Computed values

Calculations on SiMe3(OMe) adsorbed on bare W(110) (coverage 0.88 per nm², intact) with r2SCAN+rVV10 yield a shortest O(adsorbate)-W(surface) bond length of 2.30 Å, a largest Δd(Si-O) on adsorption of 0.066 Å, a largest Δd(C-O) on adsorption of 0.027 Å and a largest Δd(C-H) on adsorption of 0.016 Å.